DFT results

| compound | symmetry | theory | states at the Fermi level [per eV per atom] |
|---|---|---|---|
| CaFeSi | Cmme | r²SCAN+rVV10 | 0.097 |
| tetragonal MnRbCs₂H₆ | I4/mmm, tetragonal | DFT (r2SCAN) | 0.017 |